First-principles data

Calculations on CsLiZn12Al2 (Cm) with r²SCAN+rVV10 yield a compression modulus of 63 GPa.
Calculations on cesium indium gallium fluoride (Cs$_2$InGaF$_6$) (Fm$\bar{3}$m, no. 225) with r²SCAN+rVV10 yield a compression modulus of 46 GPa.
With DFT (r2SCAN), we obtain for thallium indium fluoride (TlInF$_4$) (C2/c, no. 15) a compression modulus of 28 GPa.
With r²SCAN+rVV10, we obtain for BaAc2GeSe2 (P-3m1) a compression modulus of 51 GPa.